{"formula": "OH-terminated α-Al2O3(0001) with 15.3 bridging OH nm⁻²", "case": "band of the bend of OH bonded to Hf (one mode per cell) at the reacting site after the step O-H* + O-Hf(OH)3* → (O)2Hf(OH)2* + H2O (earlier: HfCl4 binds at O-H and loses Cl as HCl, then H2O replaces the grafted group's Cl with OH, releasing HCl (three times)), cell area 1.4 nm²", "xc": "r2SCAN+rVV10", "remark": "such values missed their lab check in r2SCAN+rVV10; the product may have lower forms", "harm. freq. [cm-1]": 459, "vibrational wavenumber in the harmonic approximation with hydrogen exchanged for deuterium [cm-1]": 342}
{"formula": "adsorbate-free Mo(110)", "case": "band of the bend of CH bonded to two C and N (mixed with the rock of CH3 bonded to C; C-C stretch of CH3 bonded to C; the lower in wavenumber of 2 such; 2 modes per cell) at the reacting site after the step SiH3(NiPr2) → SiH3* + NiPr2*, cell area 1.1 nm²", "xc": "PBEsol", "remark": "such values missed their lab check in r2SCAN+rVV10; the product may have lower forms", "intensity-weighted ⟨ν̃_harm⟩ [cm-1]": 1172}
{"formula": "bixbyite Y2O3", "case": "Ge_Y–H_i center, charge +2, C1 symmetry, local vibrational mode: the 2nd highest of 3 found about its light atoms, a bend or wag of H across its bond to O", "xc": "PBEsol at r2SCAN's lattice", "harm. freq. [cm-1]": 984}
{"formula": "otherwise H-covered Si(110)", "case": "band of the Si-H stretch of SiH bonded to three Si (2 modes per cell) beside the reacting site before the step PH3(g) → PH2* + H* (at two bonded surface atoms (bare Ge and bare Ge)), 1.3 nm² cell", "xc": "rev-vdW-DF2", "intensity-weighted ⟨ν̃_harm⟩ [cm-1]": 2064}
{"formula": "cuprite (Cu2O)", "case": "N_O–V_O center, charge -1, Cs but nearly C3v symmetry, local vibrational mode: the 2nd highest of 3", "xc": "PBEsol at r2SCAN's lattice", "remark": "its lab check passed, but had no case like this; the structure may be metastable in r2SCAN", "harm. freq. [cm-1]": 688}
{"formula": "alpha-cristobalite SiO2 (101) surface carrying 4.9 × 10¹⁴ single silanols/cm²", "case": "band of the Si-O stretch of OH bonded to Si (mixed with the motion of the slab's own bonds; bend of OH bonded to Si; 7 modes per cell) at the reacting site after the step Sn-O-H* + HfCl4 → Sn-O-HfCl3* + HCl (earlier: SnCl4 binds at O-H and loses Cl as HCl, then H2O replaces the grafted group's Cl with OH, releasing HCl (three times)), cell area 1.6 nm²", "xc": "rev-vdW-DF2", "remark": "such values missed their lab check in r2SCAN+rVV10; the product may have lower forms", "intensity-weighted ⟨ν̃_harm⟩ [cm-1]": 932}
{"formula": "bare Rh(111)", "case": "band of the umbrella of CH3 bonded to three Rh (one mode per cell) at the reacting site after the step InMe3 → InMe2* + Me*, 1.0 nm² cell", "xc": "PBEsol", "remark": "such values missed their lab check in r2SCAN+rVV10; the product may have lower forms", "harm. freq. [cm-1]": 1149}
{"formula": "orthorhombic HfO2", "sg": "#29", "case": "C_O–H_i center, charge +3, at a 3-fold site of O, C1 symmetry, local vibrational mode: the highest of 5, mainly a stretch of C-H", "xc": "PBEsol at r2SCAN's lattice", "harm. freq. [cm-1]": 2875}
{"formula": "alpha-BeO", "case": "B_Be–B_Be center, charge 0, C1 symmetry, local vibrational mode: the 2nd highest of 2, shared by the defect's B and B", "xc": "HSE06 at r2SCAN's lattice", "remark": "its lab check passed, but had no case like this; may lie within the host's longitudinal optical band", "harm. freq. [cm-1]": 1106}
{"formula": "adsorbate-free W(110)", "case": "band of the C-H stretch of CH bonded to two C and W (the 2nd highest in wavenumber of 3 such; one mode per cell) at the reacting site after the step aniline → NHPh* + H* (aniline dissociates at a bond to H), cell area 1.1 nm²", "xc": "rev-vdW-DF2", "remark": "such values missed their lab check in r2SCAN+rVV10; the product may have lower forms", "harm. freq. [cm-1]": 3032}
{"formula": "baddeleyite (ZrO2)", "case": "Ge_Zr–O_i center, charge +2, at a 3-fold site of O, C1 symmetry, local vibrational mode: the 2nd highest of 2, mainly a stretch of O-O", "xc": "RPBE at r2SCAN's lattice", "remark": "its lab check passed, but had no case like this; may lie within the host's longitudinal optical band", "harm. freq. [cm-1]": 790}
{"formula": "ZnO", "case": "N_O–S_O center, charge +2, C1 symmetry, local vibrational mode: the highest of 4, shared by the defect's S and N", "xc": "r2SCAN", "remark": "its lab check passed, but had no case like this", "harm. freq. [cm-1]": 723, "ν̃_harm (¹⁴N → ¹⁵N at the defect's N) [cm-1]": 706, "harmonic frequency with ³⁴S substituted for the defect's ³²S [cm-1]": 717}
{"formula": "H-terminated Ge(100)-(2×1) (one H per dimer atom)", "case": "band of the C-H stretch of CH3 bonded to N (the lower in wavenumber of 2 such; one mode per cell) at the reacting site after the step Ge-H* + Hf(NEtMe)4 → Ge-NEtMe* + HfH(NEtMe)3, cell area 1.3 nm²", "xc": "PBEsol", "remark": "the product may have lower forms", "harm. freq. [cm-1]": 2850}
{"formula": "adsorbate-free Ru(0001)", "case": "gain peak (mostly the rock of CH3 bonded to N; the 2nd highest in wavenumber of 3 such) in the infrared difference spectrum (after less before, reacting groups only, field normal to the surface, 20 cm-1 line width) of the step Hf(NMe2)4 → Hf(NMe2)3* + NMe2*, cell area 1.0 nm²", "xc": "r2SCAN+rVV10", "remark": "such values missed their lab check in r2SCAN+rVV10; the product may have lower forms", "harm. freq. [cm-1]": 1200}
{"formula": "β-Si3N4(0001) surface terminated with 6.0 NH2 and 6.0 NH per nm²", "case": "band of the N-H stretch of hydrogen-bonded NH2 bonded to Hf and Si (the lower in wavenumber of 2 such; one mode per cell) at the reacting site before the step N-HfCl2(NH2)* + NH3 → N-HfCl(NH2)2* + HCl (earlier: HfCl4 binds at N-H and loses Cl as HCl, then NH3 replaces the grafted group's Cl with NH2, releasing HCl), cell area 1.5 nm²", "xc": "PBEsol", "remark": "such values missed their lab check in r2SCAN+rVV10", "harm. freq. [cm-1]": 3000}
{"formula": "c-BN", "case": "C_B–H_i center, charge -2, C1 but nearly Cs symmetry, local vibrational mode: the 2nd highest of 3, a bend or wag of H across its bond to C", "xc": "r2SCAN", "harm. freq. [cm-1]": 1637}